Calculated properties

amorphous ZnSnO3, reaction Zn-O + NH3 → Zn-NH2 + H-O of one molecule with one Zn-O bond, at one 1.96 Å bond picked for a low product, with the attacked Zn bonded to 4 O, and the leaving O to 3 Zn and 1 Sn at angles of 98°, 109° and 148° to the bond / r²SCAN+rVV10 (remark: this method missed its lab check on reaction energies; a learned potential made the glass; other bonds change too; the search is unsure in glasses with a metal; the attacked bond doesn't fully break; includes a lasting rearrangement of the glass) / Gibbs free energy of reaction at 25 °C with each gas at 1 bar 0.75 eV / Gibbs free energy of reaction at 400 °C with each gas at 1 bar 1.40 eV / Gibbs free energy of reaction at 900 °C with each gas at 1 bar 2.22 eV
m-HfO2, titanium replacing hafnium paired with fluorine replacing oxygen (Ti(Hf)–F(O)), charge -1, spin 1, on the O site with 3 Hf at a mean 2.08 Å, about C1 symmetry, nucleus: Hf with 7 O at 2.07 to 2.27 Å, 3.31 Å from the atom with the most spin / DD-PBE0 on HSE06 geometries (remark: hardly checked against measurements for such a metal; the isotropic part lacks core polarization) / isotropic hyperfine coupling constant of ¹⁷⁷Hf 3.04 MHz / axial part (A∥ − A_iso)/2 of the ¹⁷⁷Hf hyperfine tensor -0.05 MHz
Ni2Al3 (P-3m1), dissolved V, rich limits set by the pure elements or spontaneous vacancies, ignoring other compounds / r²SCAN (remark: this method missed its lab check; this route is in doubt) / activation energy for Ni-vacancy-mediated diffusion at equilibrium under Ni-rich conditions, referenced to the most stable site 6.11 eV / equilibrium activation energy Q for diffusion via Al vacancies in the Ni-rich limit, measured from its lowest-energy site 2.83 eV / equilibrium activation energy Q for diffusion via Ni vacancies in the Al-rich limit, measured from its lowest-energy site 2.34 eV / activation energy for Al-vacancy-mediated diffusion at equilibrium under Al-rich conditions, referenced to the most stable site 4.38 eV
gaseous PtCp(OH), name: (cyclopentadienyl)(hydroxo)platinum / G0W0@ωB97X-D3(BJ)//ωB97X-D3(BJ) (remark: not checked against measurements) / negative of the energy of occupied level 1 relative to vacuum, counted from the highest, degenerate levels grouped 8.0 eV / negative of the energy of occupied level 2 relative to vacuum, counted from the highest, degenerate levels grouped 9.0 eV / negative of the energy of occupied level 3 relative to vacuum, counted from the highest, degenerate levels grouped 9.2 eV / negative of the energy of occupied level 4 relative to vacuum, counted from the highest, degenerate levels grouped 9.6 eV / negative of the energy of occupied level 5 relative to vacuum, counted from the highest, degenerate levels grouped 10.1 eV / negative of the energy of occupied level 6 relative to vacuum, counted from the highest, degenerate levels grouped 12.0 eV
amorphous mixed oxide of indium, gallium and zinc in the atomic proportions 3:1:2, O atom (bonded to 4 Zn; 2.60 Å from the defect) at an O vacancy with one H 4.0 Å away (charge -1; as H on metal; the missing O was bonded to 2 In and 2 Zn; the metals nearest to the vacant site are In at 1.3 Å, In at 1.7 Å, In at 2.8 Å, Zn at 3.8 Å and Ga at 3.8 Å) / r²SCAN (remark: such values missed their lab check; a learned potential made the glass; metals trap two of the electrons, and in HSE06 such forms are almost never as stable as charge +1) / electric quadrupole coupling constant C_Q of the O-17 nucleus 1.08 MHz / electric field gradient asymmetry parameter 0.54
ordered Hf0.5Zr0.5O2 (Pc, #7), chromium replacing hafnium (Cr(Hf)), polar orthorhombic phase, Hf and Zr in alternate (001) planes, charge +1, spin 1/2, about C1 symmetry, nucleus: Zr with 7 O at 2.03 to 2.30 Å, 3.33 Å from the atom with the most spin / HSE06 (remark: may be spin-contaminated) / N↑ − N↓ in the atom's Voronoi cell 0.004 electrons / net s-electron spin within the atom's projector augmented-wave sphere 0.002 electrons / atomic p spin population ρp (PAW sphere) 0.001 electrons / d-orbital spin population in the atom's PAW sphere 0.003 electrons
Ga-site vacancy close to the Al2O3/In0.5Ga0.5As(001) interface (As-terminated substrate), 5.4 Å into the In0.5Ga0.5As from interface 1, the upper As-terminated (001) face of In0.5Ga0.5As against Al2O3, at a site bonded to 4 As / HSE06 (remark: one site in one model; one charge is only metastable; the defect moves or rebonds away from this site; not converged with the cell's size; this method missed its lab check) / E(+1/0) − EV, with EV of In0.5Ga0.5As 0.84 eV / energy from the +1/0 defect transition level up to the In0.5Ga0.5As CBM -0.32 eV / ε(+1/0) − E_VBM, a-Al2O3 4.90 eV / E_CBM(a-Al2O3) − ε(+1/0) 0.53 eV
short-circuited capacitor of tetragonal P4mm KNbO3(001) with TiN(001) electrodes, 17 cation planes thick, ending in KO, rock-salt TiN strained to fit the film, started as one domain, polarity named as it started / r²SCAN+rVV10 (remark: not checked against measurements; the electrode is strained by up to 6.0%; the film split into two opposed domains, so its polarization and field are only means; carriers spilled into the film in r2SCAN+rVV10, so barriers and fields reflect a pinned band edge, not the interface; rough, as the potential in the film isn't linear) / out-of-plane E-field in the film (negative if depolarizing) 0.1 MV/cm
amorphous Si2N2O network, one H2O molecule, at one cell's bottleneck, in a ring of 6 Si, 4 N and 2 O atoms, centred 1.89 Å from the nearest atom of the undisturbed glass, closest contact H to O 1.29 Å / PBE0-D3(BJ) on r²SCAN+rVV10 geometries (remark: not checked against measurements; a learned potential made the glass; for the intact gas, which may also react with the glass) / ETS − E_gas for permeation (TS: highest point of the easiest path through the glass, gas: free-gas reference state) 2.82 eV / diffusion activation energy ED (maximum along the most favourable pathway through the glass, measured from the most stable site) 3.52 eV
clean Mo(110) surface, band of the antisymmetric C-H stretch of CH3 bonded to C (the 3rd highest in wavenumber of 3 such; one mode per cell) at the reacting site after the step ZnEt2 → ZnEt* + Et*, 1.1 nm² cell / rev-vdW-DF2 (remark: the product may have lower forms) / mean internuclear distance r of the bonds taking part in the stretch 1.106 angstrom
Ga-doped ZnTe (F-43m, 2.8×10²⁰ cm⁻³, 1.56% of Zn sites substituted), periodic array of neutral dopants, at the undoped r2SCAN+rVV10 lattice, no spin-orbit coupling / TASK on r²SCAN geometries (remark: not checked against measurements; other states lie between the host-like edges) / calculated bandgap shift upon doping, measured between the host-like band edges 0.037 eV
diamond cubic Si (Fd-3m), Sn on Si's site next to interstitial Ni, charge +1, spin 1/2, about Cs symmetry, nucleus: Ni with 5 Si at 2.26 to 2.38 Å and 1 Sn at 2.52 Å, part of the defect and with the most spin / PBEsol on HSE06 geometries (remark: transition-metal guests' couplings missed their lab check; sensitive to the k-mesh; much of the isotropic part may be the PAW potential's error; the orbital term is left out, and may be large) / Fermi contact term for ⁶¹Ni 10.9 MHz
monoclinic O2Zr, tungsten replacing zirconium (W(Zr)), charge -1, spin 3/2, about C1 symmetry, nucleus: Zr with 7 O at 2.05 to 2.27 Å, 3.18 Å from the atom with the most spin / DD-PBE0 on HSE06 geometries / N↑ − N↓ in the atom's Voronoi cell 0.009 electrons
amorphous GeS2 network, reaction S-S + HBr → S-Br + H-S of one molecule with one S-S bond, at one 2.06 Å bond picked as typical, with the attacked S bonded to 2 S, and the leaving S to 1 S and 1 Ge at an angle of 96° to the bond / PBE0-D3(BJ) on r²SCAN+rVV10 geometries (remark: the same calculation in r2SCAN+rVV10 missed its lab check on reaction energies; a learned potential made the glass) / overall reaction energy from the free gas molecule and guest-free glass to the product (negative if downhill) 0.66 eV
amorphous In-Ga-Zn oxide (In:Ga:Zn = 1:4:1), O atom (bonded to 2 Ga and 1 Zn; 2.90 Å from the defect) at interstitial H (charge +1; as a hydroxyl; nearest metals Zn at 2.4 Å, Ga at 2.5 Å, Ga at 2.5 Å, In at 2.7 Å and In at 2.8 Å) / r²SCAN (remark: not checked against measurements; a learned potential made the glass; without the cell's charged background, about 0.2 eV higher per unit of positive charge; with the core hole its sign may differ) / initial-state O 1s core-level shift (CLS) from the mean O binding energy in the defect-free film -0.21 eV / defect-induced initial-state shift in the O 1s binding energy of the same atom 0.12 eV
P63mc phase of AlN incorporating 1.3×10²¹ Te atoms per cm³ in place of 2.78% of its N atoms, periodic array of neutral dopants, at the undoped r2SCAN lattice, site symmetry m, no spin-orbit coupling / LAK on r²SCAN geometries (remark: not checked against measurements; the valence band edge is ill-defined) / calculated centroid of the lowest majority-spin in-gap impurity band above the VBM 0.60 eV / calculated bottom of the lowest majority-spin dopant-induced band in the gap, with respect to the VBM 0.21 eV / calculated upper edge of the lowest impurity band for majority spin in the forbidden gap relative to the valence-band top 1.05 eV / fractional occupation of the lowest-energy majority-spin impurity band in the gap 100 % / Te character of the lowest majority spin in-gap impurity band 40 % / percentage of the lowest majority-spin in-gap impurity band on the neighbors of Te 8 %
a-In-Zn-O (cation ratio In:Zn = 5:1), In atom (bonded to 4 O; 3.92 Å from the defect) at an O vacancy holding one H (charge +1; as H on metal; the missing O was bonded to 4 In; nearest metals In at 2.0 Å, In at 2.3 Å, In at 2.5 Å, In at 2.9 Å and Zn at 3.4 Å) / r²SCAN (remark: not checked against measurements; a learned potential made the glass; without the cell's charged background, about 0.2 eV higher per unit of positive charge; with the core hole its sign may differ) / initial-state In 1s core-level shift (CLS) from the mean In binding energy in the defect-free film 0.25 eV / defect-induced initial-state shift in the In 1s binding energy of the same atom 0.00 eV
amorphous mixed oxide of indium, gallium and zinc in the atomic proportions 10:1:1, O atom (bonded to 4 In; to 3 In without the defect; 3.27 Å from the defect) at an O vacancy (charge 0; the missing O was bonded to 2 In and 1 Ga; nearest metals In at 1.7 Å, Ga at 1.8 Å, In at 2.6 Å, Zn at 3.7 Å and Ga at 3.8 Å) / r²SCAN (remark: such values missed their lab check; a learned potential made the glass) / electric quadrupole coupling constant C_Q of the O-17 nucleus 5.61 MHz / electric field gradient asymmetry parameter 0.56
the gas-phase dissociation SeCl(NEt2) → SeCl + NEt2 / PBE0-D3(BJ)//ωB97X-D3(BJ) (remark: not checked against measurements) / BDE(0 K) 2.26 eV
GaAlSb2 (P-4m2), interstitial Pt, an ordered alloy, in the growth that favours it most, with chemical potentials relative to the elements of -1.91 eV for Pt / r²SCAN+rVV10 with HSE06 band edges (remark: a lower state may be missing; the defect may not keep this charge in a larger cell; not checked against measurements) / charge-state +3 formation energy (EF at the VB maximum) 3.53 eV / charge-state +2 formation energy (EF at the VB maximum) 3.13 eV
fluorinated β-Ga2O3(010), with 11.6 F per nm², ligand transfer F* + SiF3Cl → Cl* + SiF4, which hands Cl to a top Ga atom (originally bonded to 3 F and 2 O), 1.37 nm² cell / r²SCAN+rVV10 (remark: the ligand ends on another atom; the surface is metastable, as it has a lower form) / ZPE correction to the reaction energy (separated reactants → separated products) 0.01 eV
C (Fd-3m, #227), sulfur on a lattice site paired with boron on a lattice site (S(C)–B(C)), in its lowest form at each charge / r²SCAN / relaxation volume in charge state -1 with the Fermi level at the valence band maximum 10.4 Å^3 / relaxation volume ΔV_rel of the -1 charge state, Fermi energy at the conduction band edge 9.6 Å^3 / lowest (most negative or least positive) strain derivative of the formation energy among defect orientations, (001) biaxial tension, charge state -1, Fermi level at the valence band maximum -826 meV/% / max. slope of formation energy vs. (001) biaxial tensile strain across orientational variants of the defect, q = -1, EF = VBM -374 meV/% / strain derivative of the defect formation energy for uniaxial stress along [110] (tensile strain positive), charge state -1, EF at the VBM, minimum over defect orientations -654 meV/% / max. dE_f/dε over orientations (uniaxial stress ∥ [110], tensile ε > 0, q = -1, EF = E_VBM) -161 meV/%
SiH2(NEt2)2 adsorbed on bare TiN(111), ending in Ti, coverage 0.68 per nm², intact / r²SCAN+rVV10 (remark: the slab's magnetism is unchecked; the slab's magnetism is probably much exaggerated; at best metastable, as a reacted form is lower in r2SCAN+rVV10) / net Bader charge of the adsorbate -1.34 e / adsorbate-induced work function change -0.93 eV / absolute value of the Hirshfeld magnetic moment on the adsorbate 0.42 μ_B
single adatom of Zr at a step of type A (square microfacet) on Ag(111) / RPBE (remark: the same calculation in r2SCAN+rVV10 missed its lab check on barriers; the adatom is metastable, as it's lower once it enters or rearranges the surface; functionals disagree on its spin) / Ed on the upper terrace (hop mechanism) 0.044 eV / hop barrier for an adatom attached at the step's foot, moving along the step 0.287 eV / hopping barrier for interlayer transport down the step, measured from the upper-edge site 0.752 eV / step-edge (Ehrlich–Schwoebel) barrier for interlayer hopping, descent saddle minus terrace saddle 0.778 eV / activation energy for step descent via the exchange mechanism, starting at the upper edge 0.002 eV / ΔEES for the exchange mechanism, ETS(descent) − ETS(terrace) 0.027 eV
Ga dangling bond with three N back-bonds and added SH near the SiO2 interface on the polar faces of GaN, 0.6 Å into the GaN from interface 1, the Ga face, (0001), of GaN against SiO2 / HSE06 (remark: one site in one model; shallow levels aren't counted; a lower structure may be missing; the passivant also bonds to other atoms; a nearby site is lower; a lower state of another sort isn't counted; its depth differs with its charge) / charge state with minimum formation energy at the GaN VBM 2 e / thermodynamically stable charge state at EF = E_CBM in GaN 0.00 e
the reaction Si3H8* → SiH3SiHSiH3* + H* on Ni-terminated δ-Ni2Si(100) (axes b < a < c) precovered with 5.7 CO per nm², 1.05 nm² cell / rev-vdW-DF2 (remark: not checked against measurements; the layer rearranges into a higher form than its reference, and a lower one may exist; it may split as it lands; an adsorbate has partly split) / energy change of the surface reaction, each species adsorbed on its own -0.54 eV
2H-WS2 (P63/mmc), Mo on W's site next to a vacancy of S, 2H polytype, at the measured lattice, charge 0, atom: S with 2 W at 2.36 Å and 1 Mo at 2.37 Å, 2.4 Å from the defect / HSE06 ΔSCF on r²SCAN geometries (remark: such values missed their lab check, which had only other elements) / S 2p core-level shift (CLS) referenced to the ideal bulk crystal -0.12 eV
monoanion [Ge(C6H5O)(OH)4]⁻ in water solution, trigonal bipyramidal, singlet, ligand bound by 1 phenolic O; ligand, in any protonation state: phenolate / ωB97M-V/SMD//B3LYP-D4 with 12 explicit outer waters / total charge on the outer waters from IAO population analysis -0.31 e
rupture of the Si–Si bond in SiH(SiH3)(OH)-SiH3 (a cluster representing silicon) by hydrolysis in aqueous medium with NH3 as promoter, 3 further explicit waters, etchant at 1 mol/L, associative path / B3LYP-D4/C-PCM (remark: this method missed its lab check) / Gibbs free energy increase at 25 °C between the two points that define the ωB97M-V barrier 66.0 kJ/mol
a Ga vacancy near the interface of SiO2 on the polar faces of Al0.25Ga0.75N, 3.9 Å into the Al0.25Ga0.75N from interface 2, the N face, (000-1), of Al0.25Ga0.75N against SiO2, at a site bonded to 4 N, Fermi level at the VBM of Al0.25Ga0.75N, against α-Ga / HSE06 (remark: one site in one model; the defect moves or rebonds away from this site; includes a wider rearrangement of the stack; not converged with the cell's size; a hybrid's energy for a metal is a doubtful reference; not checked against measurements) / formation energy for a defect charge of +4 3.65 eV
TaN (P-62m), Cu migration by the vacancy mechanism, on Ta's site, paired with a vacancy of Ta / PBEsol on r²SCAN geometries (remark: not checked against measurements; activation energies built on it missed their lab check) / migration energy along [001] 3.83 eV / upper-bound migration barrier for diffusion in the (001) plane 4.35 eV / Em (3D), upper bound 4.56 eV / highest saddle-point energy for solute jumps, relative to the most stable solute–vacancy pair 0.65 eV
GaN, lithium interstitial paired with manganese replacing gallium (Li(i)–Mn(Ga)), charge 0, spin 5/2, about Cs symmetry, nucleus: Ga with 4 N at 1.91 to 1.97 Å, 3.04 Å from the atom with the most spin / HSE06 (remark: the isotropic part lacks core polarization) / gallium-69 hyperfine parameter along the principal axis of weakest coupling 7.27 MHz / gallium-69 hyperfine parameter along the principal axis of second-strongest coupling 8.02 MHz / principal value of A(⁶⁹Ga) with the greatest magnitude 9.83 MHz